- a free-standing (100) film of 6 cation layers cut from rutile (P42/mnm) TiO2, 2×2 cell, with 5 HF taken up on each face per 54 Å² cell: r2SCAN+rVV10 (remark: not checked against measurements) mean cation Bader charge in cation layer 1 (counted from the surface, mean of both faces) 2.38 e, mean cation Bader charge in cation layer 2 (counted from the surface, mean of both faces) 2.36 e, mean cation Bader charge in cation layer 3 (counted from the surface, mean of both faces) 2.36 e
- amorphous HfO2 between TiN(001) electrodes, O atom (bonded to 3 Hf at 1.97 to 2.28 Å; 2.5 Å from the defect's centre; 4.2 Å into the amorphous HfO2 from the electrode's outer plane) at an O vacancy (2.2 Å into the amorphous HfO2 from the electrode's outer plane) in a stack: r2SCAN ΔSCF (remark: atoms' shifts narrowly missed their lab check; one small model of the interface; the stack has a lower, rebuilt form; includes a wider rearrangement of the stack; atoms move off their sites; the oxide's binding energies are probably too high) core-level O 1s binding energy (from the Fermi level, calibrated to one measured line) 531.83 eV
- HfZrO4 in Pc, pair made of Ga incorporated on the Hf sublattice and Ta incorporated on the Hf sublattice (GaHf–TaHf), polar orthorhombic phase, Hf and Zr in alternate (001) planes, charge +1, spin 1/2, about C1 symmetry, nucleus: O with 2 Hf at 2.03 to 2.23 Å and 1 Zr at 2.15 Å, 2.61 Å from the atom with the most spin: DD-PBE0 on HSE06 geometries (remark: a lower, rearranged state exists) isotropic ¹⁷O hyperfine coupling a -14.2 MHz, axial ¹⁷O hyperfine coupling b (A∥ = a + 2b) -14.5 MHz, quadrupole coupling eQVzz/h of ¹⁷O 1.87 MHz, net spin on the atom (in its Voronoi cell) 0.084 electrons
- hydroxylated α-Al2O3(0001) slab carrying 15.3 bridging OH groups per square nanometre, reaction O-H* + BEt3 → O-BEt2* + C2H6 (first ligand exchange), 1.37 nm² cell: r2SCAN+rVV10 (remark: not checked against measurements; other bonds change too) reaction energy (from the separated reactants to the separated products) -1.25 eV, reaction energy (from the separated reactants to the adsorbed products, before desorption) -1.55 eV, desorption energy of the gaseous product 0.29 eV
- cod adsorbed on Al/Cu-terminated θ-CuAl2(101), cod: 1,5-cyclooctadiene: detailed balance with unit sticking on optB88-vdW//rev-vdW-DF2 (remark: the same calculation in rev-vdW-DF2 missed its lab check on binding energies) log10 of the desorption rate constant in s⁻¹ (200 °C) 8.7, log10 of the desorption rate constant in s⁻¹ (300 °C) 10.0, log10 of the desorption rate constant in s⁻¹ (400 °C) 10.9
- the aqueous cleavage of the Ge-Ge bond of GeH2(GeH3)-GeH3 (a cluster model of germanium) by HF, 2 further explicit waters, etchant at 1 mol/L, direct path with no adduct: LC-ωPBE-D3(BJ)/SMD//B3LYP-D4 (remark: this method missed its lab check; the change with temperature is unreliable; ωB97M-V's barriers for Ge and SiGe are far above those from measured etch rates) log10 of the Eyring rate per bond in s⁻¹ (80 °C, 1 mol/L of etchant) -15.7
- clean (100) surface of germanium with p(2×2) ordering of buckled dimers, C atom (bonded to 2 H and 2 C) of intact adsorbed EtCOOH, coverage 0.78 per nm²: r2SCAN ΔSCF on r2SCAN+rVV10 geometries (remark: less sure, as electrons probably drifted into a level that the hole pulls down) core-level C 1s binding energy (from the vacuum level of the adsorbate-free surface, calibrated to one measured line) 290.92 eV
- low-density non-crystalline InGaZnO4 (mass density 5.24 g/cm³), Zn atom (neighbours O at 1.86 and 2.00 Å; H at 1.64 Å; nearest metal Ga at 2.74 Å; 1.59 Å from the defect) at an O vacancy holding one H (charge 0; as H on metal; the missing O was bonded to 2 Ga and 1 Zn; nearest metals Zn at 1.6 Å, Ga at 1.9 Å, Ga at 2.7 Å, Zn at 2.8 Å and Zn at 3.6 Å): r2SCAN (remark: a learned potential made the glass; this form is never the stable one in HSE06) net s spin on the atom (in its PAW sphere) 0.001 electrons, net p spin on the atom (in its PAW sphere) 0.036 electrons, net d spin on the atom (in its PAW sphere) 0.022 electrons
- the reaction CH3OH* → CH2OH* + H* on Rh(111) precovered with 11.9 O per nm², 1.01 nm² cell: rev-vdW-DF2 (remark: this method missed its lab check on clean surfaces' barriers; the barrier may be too high, as the path starts above the reactants' lowest state; any barrier to entering the layer is left out) energy of the transition state relative to the gas-phase reactant 0.28 eV
- Ga-Zn-O in the amorphous phase (Ga:Zn at. ratio 1:2), O atom (of a hydroxyl; neighbours Ga at 1.91 Å (which has 4 O), Zn at 1.96 Å (3 O), Zn at 2.18 Å (5 O); H at 1.008 Å; 1.01 Å from the defect) at an O vacancy holding two H (charge +2; as one H on metal and a hydroxyl; the missing O was bonded to 1 Ga and 3 Zn; nearest metals Zn at 1.7 Å, Zn at 2.0 Å, Zn at 2.9 Å, Ga at 3.0 Å and Zn at 3.1 Å): LAK ΔSCF on r2SCAN geometries (remark: a learned potential made the glass; includes a lasting rearrangement of the glass; without the cell's charged background, about 0.2 eV higher per unit of positive charge) core-level O 1s binding-energy shift (relative to its element's mean in the defect-free film) 1.46 eV
- single Ag interstitial in amorphous SiOₓ, x = 1.5, charge 0, mean over cells' lowest sites: r2SCAN (remark: the glass is a bond-switching model; charge or spin leaves the guest in some cells) net spin moment 1 μB
- amorphous In-Ga-Zn oxide (In:Ga:Zn = 10:1:1), H on metal at interstitial H (charge -1): HSE06 on r2SCAN geometries (remark: such values missed their lab check, which had only other elements; a learned potential made the glass; some sites aren't minima in HSE06; some sites include a lasting rearrangement of the glass; most sites probably have a lower form) size of the quadrupole coupling C_Q of ²H (mean over 28 sites) 0.051 MHz, size of the quadrupole coupling C_Q of ²H (lowest of 28 sites) 0.022 MHz, size of the quadrupole coupling C_Q of ²H (highest of 28 sites) 0.098 MHz, scatter (1σ) of the size of the quadrupole coupling C_Q of ²H (over 28 sites) 0.018 MHz, size of the quadrupole coupling C_Q of ²H (mean over the 5 sites where it's bonded to 1 In) 0.052 MHz, size of the quadrupole coupling C_Q of ²H (mean over the 16 sites where it's bonded to 2 In) 0.052 MHz
- a-InGaZnO (In:Ga:Zn = 1:2:1), O atom (bonded to 1 In and 2 Ga; 2.73 Å from the defect) at interstitial H (charge -1; as H on metal; nearest metals Zn at 1.6 Å, Ga at 1.8 Å, Ga at 2.6 Å, Ga at 3.2 Å and In at 3.2 Å): r2SCAN (remark: not checked against measurements; a learned potential made the glass; usually not the lowest form at this charge; includes a lasting rearrangement of the glass; without the cell's charged background, about 0.2 eV higher per unit of positive charge; with the core hole its sign may differ) initial-state O 1s binding-energy shift (relative to its element's mean in the defect-free film) 0.01 eV, initial-state O 1s binding-energy shift (relative to the same atom without the defect) 0.09 eV
- amorphous In-Zn oxide (In:Zn = 1:1), O atom (bonded to 1 In and 3 Zn at 1.96 to 2.14 Å), defect-free, quenched sample 5: r2SCAN with semicore states (remark: such values missed their lab check; a learned potential made the glass) quadrupole coupling C_Q of ¹⁷O -1.83 MHz
- PH3 on the pristine SrO-terminated (001) surface of tetragonal SrTiO3, coverage 0.83 per nm², intact: r2SCAN+rVV10 in VASP (remark: not checked against measurements; the real surface's reconstruction is left out) adsorption energy (negative if bound) -0.41 eV
- In-Zn-O in the amorphous phase (In:Zn at. ratio 5:1), Zn atom (bonded to 5 O; to 4 O without the defect; 3.32 Å from the defect) at interstitial H (charge -1; as a hydroxyl; nearest metals In at 2.7 Å, In at 2.7 Å, In at 2.9 Å, In at 3.3 Å and In at 3.3 Å): HSE06 on r2SCAN geometries (remark: such values missed their lab check; a learned potential made the glass; metals trap two of the electrons, and in HSE06 such forms are almost never as stable as charge +1; includes a lasting rearrangement of the glass) quadrupole coupling C_Q of ⁶⁷Zn 13.8 MHz
- bare β-Ga2O3 (010) surface, surface Ga atom (bonded to 5 O; 1.7 Å below the adsorbate-free surface's top heavy atom) beside reacted GaMe3 (split into C2H6Ga (on O) and CH3 (on Ga)), coverage 0.73 per nm²: r2SCAN ΔSCF on r2SCAN+rVV10 geometries (remark: its lab check passed, but had no case like this; the surface is metastable, as it has a lower form; its calibration, in a metal, may not carry over; other products may be lower) core-level Ga 2p3/2 binding energy (from the vacuum level of the adsorbate-free surface, calibrated to one measured line) 1123.46 eV
- α-quartz SiO2 in P3_221, pair made of B incorporated on the Si sublattice and Hf incorporated on the Si sublattice (BSi–HfSi), charge 0, spin 1/2, about C1 symmetry, nucleus: O with 1 B at 1.49 Å and 1 Si at 1.65 Å, 2.09 Å from the atom with the most spin: PBEsol on HSE06 geometries isotropic ¹⁷O hyperfine coupling a -20.1 MHz, axial ¹⁷O hyperfine coupling b (A∥ = a + 2b) -64.1 MHz, quadrupole coupling eQVzz/h of ¹⁷O 7.64 MHz, net spin on the atom (in its Voronoi cell) 0.398 electrons
- Si0.5Ge0.5(100)-(2×1), with one H on each dimer atom, band of the N-C stretch of CH3 bonded to N (mixed with the C-C stretch of CH3 bonded to C; 3 modes per cell) at the reacting site after the step Si-H* + Hf(NEtMe)4 → Si-Hf(NEtMe)3* + HNEtMe, 1.2 nm² cell: PBEsol (remark: not checked against measurements; one random arrangement of the alloy; the product may have lower forms; rough, from few k-points) infrared intensity (per cell, summed over both in-plane directions) 210 km/mol
- an As vacancy near the interface of pseudomorphic In0.5Al0.5As on In0.5Ga0.5As(001), 2.2 Å into the In0.5Al0.5As from interface 1, at a site bonded to 2 Al + 2 In: HSE06 (remark: one site in one model; one charge is only metastable; this method missed its lab check) transition level above valence band of In0.5Ga0.5As (+1/0) 0.83 eV, transition level below conduction band of In0.5Ga0.5As (+1/0) -0.32 eV, transition level above valence band of In0.5Al0.5As (+1/0) 1.05 eV, transition level below conduction band of In0.5Al0.5As (+1/0) 0.28 eV, transition level above valence band of In0.5Ga0.5As (+1/-1) 0.74 eV, transition level below conduction band of In0.5Ga0.5As (+1/-1) -0.23 eV
- ordered inverse spinel Zn2SnO4 in P4_122, Ba incorporated on the Sn sublattice (BaSn): r2SCAN with HSE06 band edges (remark: the carriers may be the host's own; a charge may not be stable; a further charge may be stable) highest stable charge 3 e
- amorphous Ga-Zn oxide (Ga:Zn = 2:1), O atom (bonded to 1 Ga and 2 Zn; 3.26 Å from the defect) at an O vacancy holding one H (charge +1; as H on metal; the missing O was bonded to 3 Ga; nearest metals Ga at 1.6 Å, Ga at 2.7 Å, Ga at 3.2 Å, Ga at 3.4 Å and Zn at 3.4 Å): r2SCAN (remark: not checked against measurements; a learned potential made the glass; without the cell's charged background, about 0.2 eV higher per unit of positive charge; with the core hole its sign may differ) initial-state O 1s binding-energy shift (relative to its element's mean in the defect-free film) -0.31 eV, initial-state O 1s binding-energy shift (relative to the same atom without the defect) 0.18 eV
- interstitial hydrogen in amorphous indium tin zinc oxide (In:Sn:Zn = 3:1:2), 145-atom sample no. 2, Fermi level at the conduction band minimum, against ½H2: r2SCAN (remark: a learned potential made the glass; the activation energy is too high, to judge by measurements on In-Ga-Zn oxides) lowest formation energy plus long-range migration barrier (charge +1) -0.44 eV
- diffusion of B along the coincidence interface between Rh(111) and N-terminated TiN(111), matched at 16:13 surface cells, rotated by 13.9°, TiN strained by -0.4% and -0.4%: RPBE (remark: the same calculation in r2SCAN missed its lab check; an idealized interface) migration barrier of the interstitial B (along [-101]) 1.12 eV, migration barrier of the interstitial B (along [1-21]) 1.12 eV
- shorted MIM capacitor with a wurtzite Al0.67Sc0.33N(0001) dielectric and Pt(111) electrodes, 8 cation planes thick, ordered alloy with zigzag chains of the rarer cation, fcc Pt strained to fit the film, abrupt single-domain model, with Ta in place of the metal of the electrode's first plane at its top interface, polarized away from the top interface: PBEsol with a finer k-mesh on r2SCAN+rVV10 geometries (remark: the same calculation in HSE06 missed its lab check; an electrode reconstructed) electron barrier (interface that the polarization points away from) 0.57 eV, electron barrier (interface that the polarization points toward) 1.94 eV, hole barrier (interface that the polarization points away from) 2.35 eV, hole barrier (interface that the polarization points toward) 0.98 eV
- parallel bilayer GaSe-type AlS, AbbA BccB to AbbA CaaC sliding pathway, sites lettered from the bottom, anions in capitals: rev-vdW-DF2 (remark: not checked against measurements) energy of a shear domain wall (Frenkel-Kontorova model) 0.660 eV/nm, energy of a tensile domain wall (Frenkel-Kontorova model) 1.072 eV/nm, width of a tensile domain wall (Frenkel-Kontorova model) 7.16 nm
- ZnO:Re (P63mc, [Re] = 1.2×10²¹ cm⁻³, 2.78% of Zn sites), periodic array of neutral dopants, at the undoped r2SCAN lattice, lowest competing form, site symmetry m: r2SCAN (remark: not checked against measurements) energy relative to the preferred form with site symmetry 1 0.17 eV, mean nearest-neighbor distance of Re 2.024 Å, shortest nearest-neighbor distance of Re 1.842 Å, longest nearest-neighbor distance of Re 2.116 Å, displacement of Re from the lattice site 0.56 Å, magnetic moment per dopant 1.17 μB
- fluorinated bixbyite In2O3(111), with 3.4 bridging F per nm², C atom (in C5HF6O2; bonded to H and 2 C) of reacted hexafluoroacetylacetone (enol) (split into C5HF6O2 (on In) and H (on O)), coverage 0.56 per nm²: PBEsol ΔSCF on r2SCAN+rVV10 geometries (remark: not checked against measurements; other products may be lower) core-level C 1s binding-energy shift (relative to C bonded to H and 2 C in gaseous Hhfac) -1.39 eV
- Ag diffusion along the coincidence interface of Ir(111) with Ti-terminated TiN(111), matched at 16:13 surface cells, rotated by 13.9°, TiN strained by 0.8% and 0.8%: PBEsol (remark: the same calculation in r2SCAN missed its lab check; an idealized interface; metastable, as the host can rebuild around the defect) activation energy including any defect formation (along [-101]) 4.04 eV, activation energy including any defect formation (along [1-21]) 4.04 eV, activation energy in the easiest direction minus the bulk's -0.37 eV, activation energy in the easiest direction minus the bulk's, plus the segregation energy -0.72 eV
- reaction AlH3(N(CH3)3)* → AlH3* + N(CH3)3* on Ru(0001) precovered with 3.1 Me-amd per nm², 1.59 nm² cell, Me-amd: N,N'-dimethylacetamidinate: RPBE//rev-vdW-DF2 (remark: the barrier may be too high, as the path starts above the reactants' lowest state; the reactant is unbound in this method, so this means little) activation barrier from the adsorbed reactant 0.78 eV
- amorphous In-Ga-Zn oxide (In:Ga:Zn = 3:2:1), O atom (bonded to 4 In at 2.09 to 2.33 Å), defect-free, quenched sample 8: LAK on r2SCAN geometries (remark: such values missed their lab check; a learned potential made the glass) quadrupole coupling C_Q of ¹⁷O 3.01 MHz
- scission of surface-bound CH3OH into surface-bound CH3 and OH on Ir(211) predosed with F to 12.8 atoms/nm², 1.09 nm² cell: RPBE//rev-vdW-DF2 (remark: not checked against measurements; the layer rearranges into a higher form than its reference, and a lower one may exist) reaction energy (each species adsorbed separately) 1.69 eV